Simulation summary

* BiInSb2Te6 in C2, Imm2 order with 42% unlike pairs: TM (remark: doubtful: it includes the strain energy of another functional's geometry) total energy with respect to the Imm2 configuration with 67% unlike-atom pairs -3.749 meV atom⁻¹